Computed values

compound, space group, system, theory, remark, result
amorphous Ga-Zn oxide (Ga:Zn = 1:5), -, "O atom (bonded to 4 Zn; 2.87 Å from the defect) at an O vacancy holding one H (charge -1; as H on metal; the missing O was bonded to 2 Ga and 1 Zn; nearest metals Ga at 1.6 Å, Zn at 2.0 Å, Ga at 2.9 Å, Zn at 3.0 Å and Zn at 3.3 Å)", DFT (r2SCAN), "such values missed their lab check; a learned potential made the glass; metals trap two of the electrons, and in HSE06 such forms are almost never as stable as charge +1", ¹⁷O C_Q 2.48 MHz; asymmetry parameter of the nuclear quadrupole interaction 0.56
gas-phase dissociative ionization e⁻ + Zr(MeCp)Me → ZrMe⁺ + MeCp + 2 e⁻, -, -, CCSD(T)//ωB97X-D3(BJ), not checked against measurements, thermochemical onset at 0 K 10.86 eV
decomposition of surface-bound O2 to 2 surface-bound oxygen atoms on the Rh(100) facet, -, -, harmonic transition-state theory on r2SCAN+rVV10//rev-vdW-DF2, the same calculation in rev-vdW-DF2 missed its lab check on barriers; it probably has a faster way to split; the saddle is mainly another motion than the bond's breaking, "200 °C forward rate constant, log10(k/s⁻¹) 12.1; 300 °C forward rate constant, log10(k/s⁻¹) 12.2; 400 °C forward rate constant, log10(k/s⁻¹) 12.2; log10 of the reverse rate constant in s⁻¹ at 300 °C, per site at unit coverages -12.4; log10 of the reactive uptake coefficient per gas-surface collision at T = 300 °C 0.0"
Ru(0001) (clean surface), -, "surface Ru atom (bonded to H and 9 Ru; level with the adsorbate-free surface's top heavy atom) beside the adsorbed product of the step Ru(EtCp)2 → Ru(EtCp)* + EtCp*, adsorption density 0.99 nm⁻²", r2SCAN+rVV10, the product may have lower forms, Ru–H bond length 1.92 Å; lower end of the Ru–Ru bond-length range 2.56 Å; max. Ru-Ru bond distance 2.75 Å
amorphous phase of In-Ga-Zn-O with 3:1:1 cation stoichiometry, -, "O atom (bonded to 2 In and 1 Ga; to 3 In and 1 Ga without the defect; 3.05 Å from the defect) at an O vacancy holding two H (charge +2; as one H on metal and a hydroxyl; the missing O was bonded to 1 In and 2 Ga; nearest metals Ga at 1.9 Å, Ga at 2.2 Å, In at 2.8 Å, In at 3.4 Å and In at 3.5 Å)", LAK on r2SCAN geometries, such values missed their lab check; a learned potential made the glass, ¹⁷O C_Q 3.35 MHz
amorphous AlN, -, "reaction Al-N + CH3OH → Al-OCH3 + H-N of one molecule with one Al-N bond, at one 1.92 Å bond picked as typical, with the attacked Al bonded to 4 N, and the leaving N to 4 Al at angles of 102°, 106° and 124° to the bond", rev-vdW-DF2 on r2SCAN+rVV10 geometries, the same calculation in r2SCAN+rVV10 missed its lab check on reaction energies; a learned potential made the glass; other bonds change too; the search is unsure in glasses with a metal; the molecule falls apart with no barrier; the attacked bond doesn't fully break, "reaction energy ΔE referenced to the isolated molecule and the bare glass, negative if favorable 4.93 eV"
amorphous phase of In-Ga-Zn-O with 1:4:1 cation stoichiometry, -, "O atom (bonded to 3 Ga; to 2 Ga without the defect; 2.34 Å from the defect) at interstitial H (charge -1; as H on metal; nearest metals Ga at 1.6 Å, Ga at 1.6 Å, Ga at 2.5 Å, Ga at 3.1 Å and Ga at 3.3 Å)", DFT (r2SCAN), "not checked against measurements; a learned potential made the glass; usually not the lowest form at this charge; includes a lasting rearrangement of the glass; without the cell's charged background, about 0.2 eV higher per unit of positive charge; with the core hole its sign may differ", initial-state ΔBE(O 1s) vs. the O mean in the defect-free film -0.30 eV; initial-state O 1s core-level binding energy shift relative to the same atom in the defect-free structure 0.16 eV
a-Ga2O3, -, "O atom (of a hydroxyl; neighbours Ga at 1.89 Å (which has 4 O), Ga at 2.05 Å (5 O); H at 0.985 Å; 0.99 Å from the defect) at interstitial H (charge -1; as a hydroxyl; nearest metals Ga at 2.3 Å, Ga at 2.3 Å, Ga at 2.4 Å, Ga at 2.5 Å and Ga at 2.9 Å)", DFT (r2SCAN), "not checked against measurements; a learned potential made the glass; metals trap two of the electrons; includes a lasting rearrangement of the glass; without the cell's charged background, about 0.2 eV higher per unit of positive charge; with the core hole its sign may differ", initial-state ΔBE(O 1s) vs. the O mean in the defect-free film 0.53 eV; initial-state O 1s core-level binding energy shift relative to the same atom in the defect-free structure 1.15 eV
Si-C bond breaking by H3PO4 in the water-solvated Si(OH)2F-CH3 cluster model of a low-permittivity organosilicate, -, "1 M etchant, 3 more waters treated explicitly, associative channel", PBE0-D3(BJ)/SMD//B3LYP-D4, this method missed its lab check, "G(reactant complex) − G(separated reactants) at 25 °C 9.5 kJ mol⁻¹; Gibbs energy of activation Δ‡G for TS1 measured from the isolated reactants (formation of the Si-O bond, 25 °C) 46.5 kJ mol⁻¹; ΔG(INT) vs. separated reactants (adduct, 25 °C) 36.9 kJ mol⁻¹; TS2 free energy relative to the reactants at infinite separation (Si-C breaking, transfer of 2 H, T = 25 °C) 159.0 kJ mol⁻¹; ΔG of the product complex vs. separated reactants (25 °C) -63.6 kJ mol⁻¹"
"short-circuited Pt/o-Hf0.5Zr0.5O2/Pt heterostructure (polar Pca2_1 phase, all layers (111)-oriented)", -, "6 cation planes thick, ordered alloy, fcc Pt strained to fit the film, abrupt single-domain model, polarization counted from cubic fluorite, with 1/2 O added for each outermost cation at its top interface, polarized toward the top interface", PBEsol with a finer k-mesh on r2SCAN+rVV10 geometries, not checked against measurements; an electrode reconstructed; the film became distorted at an interface; an electrode reconstructed in the reference capacitor; includes any change in the interface's reconstruction, uncorrected reaction energy for adding oxygen to the stoichiometric interface from O2 at 0 K -1.55 eV per O added
hexagonal carborundum, #186, "C_Si at the C core of the basal 30° Shockley partial, 4H polytype, Burgers vector 1/3⟨1-100⟩, line along ⟨11-20⟩, glide plane (0001), core structure: glide set, with its core atoms paired along the line, one defect per 12.3 Å of line", DFT (r2SCAN), not checked against measurements, "ε(0/-1) − E_VBM,bulk at the core 1.77 eV"
zinc-blende Si0.5Ge0.5, -, "Hg(Si), an ordered alloy, charge +1, spin 3/2, about Td symmetry, nucleus: Hg with 4 Ge at 2.59 to 2.60 Å, part of the defect and with the most spin", DD-PBE0 on HSE06 geometries, the ground state is unsure; probably depends on the cell's size; sensitive to the k-mesh, site spin magnetisation (Voronoi-cell integration) 0.286 electrons